Task: estimate the r²SCAN on HSE06 geometries result for a complex of a cadmium-for-gallium substitution and a fluorine interstitial defect in GaN (charge -1, spin 1/2, about C1 symmetry, nucleus: N with 3 Ga at 1.88 to 2.02 Å and 1 Cd at 2.52 Å, with the most spin).
Answer: quadrupole coupling eQVzz/h of ¹⁴N 4.22 MHz and net spin on the atom (in its Voronoi cell) 0.703 electrons

Task: estimate the r²SCAN on HSE06 geometries result for a complex of a carbon-for-boron substitution and a magnesium-for-boron substitution in hexagonal BN (at the measured lattice, charge -1, spin 1/2, about C1 symmetry, nucleus: N with 1 C at 1.43 Å and 2 B at 1.44 to 1.51 Å, 1.43 Å from the atom with the most spin) (remark: this charge is never the stable one).
Answer: quadrupole coupling eQVzz/h of ¹⁴N 2.37 MHz and net spin on the atom (in its Voronoi cell) 0.007 electrons

Q: What does HSE06 give for a complex of a lithium-for-aluminum substitution and a titanium-for-aluminum substitution in AlN (charge 0, spin 1/2, about Cs symmetry, nucleus: N with 3 Al at 1.82 to 1.84 Å and 1 Li at 1.94 Å, 3.33 Å from the atom with the most spin, mean of 2 alike) (remark: the sign means little, as η is near 1)?
A: The quadrupole coupling eQVzz/h of ¹⁴N is -0.53 MHz and the field-gradient asymmetry η is 0.99.